Simulation summary

r2SCAN meta-GGA predicts that AgIr(SO4)2 [C2/m] has an electron effective mass along [010] of 0.69 mₑ, an electron effective mass at 8° from the a axis of 14 mₑ and an effective electron mass at 8° to the ab-plane normal of 49 mₑ.
r2SCAN meta-GGA gives the Pt-Au compound Pt4Au [R-3m] (remark: metallic, and in good metals electrons carry most of the heat) a bulk/shear modulus ratio of 5.58, a speed of longitudinal sound waves of 3.82 km s⁻¹, a shear sound velocity of 1.45 km s⁻¹, a vm of 1.65 km s⁻¹, a Debye temperature TD of 196 K and a lower limit of lattice thermal conductivity of 0.60 W/mK.
r2SCAN+rVV10 gives CsKSiSe2S [C2/m] an average volume per atom of 32 Å3/atom.
r2SCAN meta-GGA gives Y3Ir2Pd [P4/mmm] a shortest Y–Ir distance of 2.94 Å and a shortest Y–Pd distance of 3.03 Å.
r2SCAN+U+rVV10 gives the rubidium nickel chloride Rb3Ni2Cl8 [C2] an average net Bader charge per Rb atom of 0.88 e, an average net Bader charge per Ni atom of 1.19 e and an average net Bader charge per Cl atom of -0.63 e.
r2SCAN+rVV10 gives BaCaPI [R3m] an effective mass of holes in the a–b plane of 3.5 mₑ and a c-axis hole effective mass of 5.0 mₑ.
r2SCAN meta-GGA gives CsK2TcO4 [I-42m] an elastic constant C11 of 66.8 GPa, an elastic constant C12 of 22.0 GPa, an elastic constant C13 of 23.7 GPa, an elastic constant C33 of 35.9 GPa, an elastic constant C44 of 8.6 GPa and an elastic constant C66 of 0.8 GPa.
r2SCAN+U predicts that CaNiTi(PO4)3 [R3c] has a plasma frequency ωp of 0.97 eV, a square root of the mean-square Fermi velocity of 2.53 ×10⁵ m/s, a ρ·λ of 142 ×10⁻¹⁶ Ω m², a smallest principal plasma frequency of 0.89 eV, a max. plasma freq. of 1.11 eV and a ρ × λ (best axis) of 116 ×10⁻¹⁶ Ω m².